formula & symmetry & method & remark & mixing enthalpy with respect to P2/m Ca2AgBiS4 and P2/m Ca2AgSbS4 [meV atom⁻¹] \\
\hline
Ca4Ag2BiSbS8 & No. 12 & PBE0 & doubtful: it includes the strain energy of another functional's geometry & 0.716 \\